First-principles data

Q: What does r²SCAN give for an In atom (bonded to 6 O; to 5 O without the defect; 3.58 Å from the defect) at an O vacancy holding two H (charge 0; as two H on metals; the missing O was bonded to 3 In and 1 Zn; nearest metals In at 1.7 Å, Zn at 2.3 Å, In at 2.4 Å, In at 2.7 Å and In at 3.6 Å) in a-InZnO (In:Zn = 1:3) (remark: not checked against measurements; a learned potential made the glass; with the core hole its sign may differ)?
A: The initial-state In 1s binding-energy shift (relative to its element's mean in the defect-free film) is -0.16 eV and the initial-state In 1s binding-energy shift (relative to the same atom without the defect) is -0.05 eV.

Task: estimate the r²SCAN+rVV10 result for the band of the symmetric C-H stretch of CH3 bonded to three Ru (one mode per cell) at the reacting site before the step Me* → CH2* + H* (earlier: Me is adsorbed alone) on bare Ru(0001) (1.0 nm² cell) (remark: such values missed their lab check in r2SCAN+rVV10).
Answer: harmonic wavenumber 2774 cm-1, anharmonic wavenumber (Morse estimate) 2629 cm-1 and harmonic wavenumber with D in place of H 1989 cm-1

Q: What does LAK ΔSCF on r²SCAN geometries give for the nearest metal to an H on metal at interstitial H (charge -1) in a-InGaO (In:Ga = 1:2) (remark: not checked against measurements; a learned potential made the glass; without the cell's charged background, about 0.2 eV higher per unit of positive charge; some sites include a lasting rearrangement of the glass; most sites probably have a lower form)?
A: The core-level Ga 2p binding-energy shift (relative to its element's mean in the defect-free film, mean over 22 sites where that is Ga) is -0.29 eV, the core-level Ga 2p binding-energy shift (relative to its element's mean in the defect-free film, lowest of 22 sites where that is Ga) is -0.65 eV, the core-level Ga 2p binding-energy shift (relative to its element's mean in the defect-free film, highest of 22 sites where that is Ga) is 0.14 eV, the core-level Ga 2p binding-energy shift (relative to its element's mean in the defect-free film, mean over the 8 sites where it's bonded to 3 O and 1 H) is -0.34 eV, the core-level Ga 2p binding-energy shift (relative to its element's mean in the defect-free film, mean over the 12 sites where it's bonded to 4 O and 1 H) is -0.28 eV and the core-level In 3d binding-energy shift (relative to its element's mean in the defect-free film, mean over 10 sites where that is In) is -0.11 eV.

Task: estimate the HISS result for an O vacancy near the interface of amorphous Al2O3 on SnO(001) (7.6 Å into the SnO from interface 2, at a site bonded to 4 Sn, Fermi level at the VBM of SnO, against O2 molecules) (remark: one site in one model; not checked against measurements).
Answer: formation energy (charge +1) 4.31 eV and formation energy (charge 0) 4.26 eV

Q: What does r²SCAN give for a Zn atom (bonded to 4 O; 3.80 Å from the defect) at an O vacancy (charge 0; the missing O was bonded to 3 In; nearest metals In at 1.9 Å, In at 2.0 Å, In at 2.6 Å, Ga at 2.7 Å and Ga at 3.2 Å) in amorphous oxide with a metal composition of In:Ga:Zn = 2:1:3 (remark: such values missed their lab check; a learned potential made the glass; the sign means little, as η is near 1)?
A: The quadrupole coupling C_Q of ⁶⁷Zn is -15.6 MHz and the field-gradient asymmetry η is 0.97.

Task: estimate the HSE06 result for the H-Sn pair (H_i–Sn_In) in InP (most stable geometry for each charge state) (remark: the pair may not be bound).
Answer: transition level above valence band (+2/0) 0.74 eV, pressure coefficient of the transition level's height above the valence band (+2/0) -25 meV/GPa and pressure coefficient of the transition level's depth below the conduction band (+2/0) 114 meV/GPa

Task: estimate the ωB97M-V/SMD//B3LYP-D4 result for the reaction of HF and H3O⁺ with Ge(GeH3)3-GeH3 in water breaking the Ge-Ge bond (cluster model of Ge) (microsolvated with 3 more H2O, 1 mol/L etchant, pre-formed etchant complex, dissociative pathway) (remark: this method missed its lab check; the change with temperature is unreliable; ωB97M-V's barriers for Ge and SiGe are far above those from measured etch rates).
Answer: Gibbs energy barrier at 80 °C (largest rise from the reactants or any minimum reached first) 182.2 kJ/mol and log10 of the Eyring rate per bond in s⁻¹ (80 °C, 1 mol/L of preassociated etchant) -14.1

Q: What does RPBE//rev-vdW-DF2 give for H abstraction from HCOOH* forming HCOO* and H* on Rh(111) functionalized with 1.3 acac per nm² (1.57 nm² cell, acac: acetylacetonate)?
A: The activation barrier from the adsorbed reactant is 0.32 eV and the reverse activation barrier from the separately adsorbed products is 0.77 eV.

Q: What does HSE06 on r²SCAN geometries give for Pmc21 MgZnO2 doped with 1.3×10^21 cm^-3 Ce on Zn sites (6.25% substitution) (ordered-alloy model without spin-orbit coupling, periodic arrangement of neutral dopant atoms, undoped bulk r2SCAN cell dimensions) (remark: this method missed its lab check)?
A: The optical effective mass along a (undoped host with as many electrons in rigid bands) is 0.480 m_e, the optical effective mass along b (undoped host with as many electrons in rigid bands) is 0.496 m_e and the optical effective mass along c (undoped host with as many electrons in rigid bands) is 0.488 m_e.

Task: estimate the r²SCAN result for Mg at the Σ3(112)[1-10] symmetric tilt GB in fcc Ir (replacing Ir, 2.76 solute atoms per nm²).
Answer: shortest Mg-Ir distance 2.69 Å, Bader charge of the Mg solute 1.64 e and expansion normal to the boundary, relative to the clean one 0.00 Å

Task: estimate the HISS result for a Pd dopant on a Zr site (Pd_Zr) in m-ZrO2 (net spin moment: 2 μB for charge +2, 1 μB for charge +1, metastable defect configuration for charge +1) (remark: the same atoms are lower as another defect; such values missed their lab check).
Answer: vertical emission energy if radiative (electron capture at charge +2) 4.11 eV

Q: What does rev-vdW-DF2//r²SCAN+rVV10 give for the reaction H(g) + F* → HF(g) (abstraction by a radical) at a surface Ge atom on fluorine-terminated Ge(001)-2×1 surface (periodic surface cell, 2.56 nm²) (remark: not checked against measurements)?
A: The reaction energy (from the separated reactants to the separated products) is -1.55 eV.